| formula | symmetry | system | theory | RPBE energy relative to the mixture of competing phases [meV per atom] |
|---|---|---|---|---|
| Ta₄MoC₅ | I4/m | compare: mixture | RPBE against the same mixture | 55 |
| YAlB4 | Cmmm | compare: mixture | RPBE against the same mixture | 13 |
| TiVC₂ | I4₁/amd | compare: mixture | RPBE against the same mixture | 49 |
| VCr2C2 | Cmcm | compare: mixture | RPBE against the same mixture | 80 |